Calculated properties

Calculations on the reaction [C6H15O3Si]* + Ru(tmm)(CO)3 → [C6H15O3Si]Ru(tmm)(CO)2* + CO (Ru(tmm)(CO)3 = tricarbonyl(trimethylenemethane)ruthenium) at a full inhibitor layer of trimethoxy(propyl)silane (bound by Si(nPr)(OMe)3 → SiC6H15O3* + ½ H2; 1.9 per nm²) on bare Ru(0001) surface (1.57 nm² cell) with r2SCAN+rVV10 (remark: an unconfirmed saddle) yield a TS bond length of the reacting Ru–O pair of 3.27 Å and a TS bond length of the reacting Ru–C pair of 3.30 Å. Calculations on BaPt5 (space group P6/mmm) (r2SCAN structure) with r2SCAN + Boltzmann transport with a constant mean free path (remark: not checked against measurements) yield a three-axis average of the transverse orbital MR at a field-mean free path product of 100 T nm of 3.3 %, a three-axis average of the transverse orbital MR at a field-mean free path product of 1000 T nm of 60 %, an orbital contribution to the longitudinal magnetoresistance at Bλ = 100 T nm, averaged over x, y and z of 1.3 % and an orbital contribution to the longitudinal magnetoresistance at Bλ = 1000 T nm, averaged over x, y and z of 14 %. With r2SCAN+rVV10//rev-vdW-DF2, we obtain for Ti(NH)I₂* → TiNI₂* + H* on N/Ti-terminated TiN(100) (remark: this method puts whole depositions too far uphill) a reaction energy at infinite separation of the adsorbed species of 0.59 eV. With r2SCAN+rVV10 with HSE06 band edges, we obtain for the Bᵢ defect in 2H-MoSe₂ (remark: a lower state may be missing) a maximum stable charge state of 1 e and a lower end of the stable charge-state range of -1 e. Calculations on molecular O₂ trapped interstitially in an amorphous In/Ga/Zn oxide, In:Ga:Zn = 1:4:1 (at a site beside a void where it rests at charge 0 as a triplet O2 molecule, with O bonded to no metal, and O bonded to no metal) with HISS (remark: a learned potential made the glass; not checked against measurements, and a related check on crystals missed; one site in one model) yield an Ec − ε(0/2−) of 1.22 eV, an Ec − ε(0/−) of 1.46 eV and an Ec − ε(−/2−) of 0.98 eV. Calculations on the decomposition of surface-bound CH₂CO to surface-bound CH₂C and oxygen adatom on Pt(111) with RPBE//rev-vdW-DF2 (remark: not checked against measurements) yield a reaction energy at infinite separation of the adsorbed species of 1.06 eV. With CCSD(T)//PBE0-D3(BJ), we obtain for the gas-phase reaction BBr3 + H2S → BBr2(SH) + HBr (remark: not checked against measurements; the barrier from the reactants' complex may be much higher) a ΔH‡ (298 K), one step, relative to separated reactants of 74.1 kJ mol⁻¹. Calculations on a 5-layer stack of BN in Ab Bc Cb Bc Ca stacking (sites lettered from the bottom, anions in capitals) with optB86b-vdW (remark: not checked against measurements) yield an energy of the valence band top measured from the vacuum level above of -5.721 eV and an E_CBM w.r.t. the vacuum above the top surface of -1.620 eV. Calculations on the aqueous cleavage of the Si-Si bond of Si(OH)3-SiH3 (a cluster model of silicon) by water (helped by HF) (3 further explicit waters, etchant at 1 mol/L, associative path) with ωB97M-V/SMD//B3LYP-D4 (remark: this method missed its lab check) yield a gas-phase electronic contribution to ΔG‡ at 25 °C of 55.3 kJ mol⁻¹, a ΔΔG‡_solv (continuum model, 25 °C) of -9.0 kJ mol⁻¹, a ZPE correction to the activation free energy at 25 °C of 4.2 kJ mol⁻¹, a thermal enthalpy term in the activation free energy at 25 °C of -3.0 kJ mol⁻¹ and an activation entropy term −TΔS‡ at 25 °C of 57.8 kJ mol⁻¹. With LC-ωPBE-D3(BJ)/SMD//B3LYP-D4, we obtain for the SiH₃–NHSiH₃ + HF reaction in water (Si–N cleavage, cluster model of H-rich nitride or polysilazane) (3 further explicit waters, etchant at 1 mol/L, associative path) (remark: this method missed its lab check; ωB97M-V's Si-N barriers are far below those from measured etch rates) a ΔG‡(25 °C, largest rise from reactants or any earlier minimum) of 56.6 kJ mol⁻¹ and a lg(k/s⁻¹) per bond from Eyring theory at 25 °C and c(etchant) = 1 mol/L of 2.9. Calculations on 211 MAX phase Ta₂AlC ((10-10) top surface, current along [-12-10], single crystal with fully diffuse surfaces) with r2SCAN + a Boltzmann size-effect model (remark: not checked against measurements; its bulk resistivity comes from a calculation that missed its lab check) yield a resistivity of a 5 nm wide square wire at 295 K of 22.8 micro-ohm cm, a resistivity of a 10 nm wide square wire at 295 K of 16.4 micro-ohm cm and a resistivity of a 20 nm wide square wire at 295 K of 13.0 micro-ohm cm. With DFT-LDA, we obtain for polar orthorhombic (Pca21) Hf₀.₅Zr₀.₅O₂ with La on 6.25% of the cation sites and compensating vacancies on 1.56% of the O sites ((111) film at -2% biaxial strain, one quasi-random Hf15Zr15La2O63 cell, uniform polarization reversal with oxygen crossing the cation planes, through Pbcm) (remark: the same calculation in r2SCAN+rVV10 missed its lab check; real films switch at far lower fields) a forward intrinsic coercive field (maximum-slope estimate from the switching path) of 15.4 MV/cm and an intrinsic switching field from the maximum slope of the energy path, backward of 15.2 MV/cm. Calculations on the gas-phase dissociative electron attachment e⁻ + FeI(CO)4 → FeI(CO)3⁻ + CO with B2GP-PLYP-D3(BJ)//ωB97X-D3(BJ) (remark: not checked against measurements; the double hybrid and the other functionals disagree; a ground state's spin is unsure; spin-contaminated) yield a thermochemical threshold at 0 K of -0.70 eV. With r2SCAN+rVV10, we obtain for the reaction Si-N + HF → Si-F + H-N of one molecule with one Si-N bond in silicon-rich hydrogenated amorphous silicon nitride (SiN:H) with 13% H (modelled as Si52N56H16) (at one 1.79 Å bond picked for a low product, with the attacked Si bonded to 3 N and 1 Si, and the leaving N to 3 Si at angles of 111° and 128° to the bond) (remark: this method missed its lab check on reaction energies; the glass is a bond-switching model) a free energy change of the reaction at 25 °C with every gaseous species at 1 bar of -1.34 eV, a free energy change of the reaction at 400 °C with every gaseous species at 1 bar of -0.72 eV and a free energy change of the reaction at 900 °C with every gaseous species at 1 bar of 0.07 eV. With r2SCAN ΔSCF, we obtain for the (N(O)–Hᵢ) defect complex in α-quartz SiO₂ (charge 0, atom: Si with 3 O at 1.62 Å and 1 N at 1.69 Å, 1.7 Å from the defect) (remark: such values missed their lab check; the frozen core may make Si's shifts 10 to 20% too large) a Si 2p BE shift vs. pristine crystal of -0.46 eV, a Si 2p initial-state CLS vs. defect-free bulk of -0.34 eV and a ΔEB(Si 2p) due to final-state effects (vs. the pristine host) of -0.12 eV. Calculations on the Mg(Sn) defect in rutile SnO₂ (charge 0, spin 1, about C2v symmetry, nucleus: Sn with 6 O at 2.05 to 2.08 Å, 4.82 Å from the atom with the most spin, mean of 4 alike) with r2SCAN on HSE06 geometries yield a local spin population from Voronoi analysis of 0.000 electrons.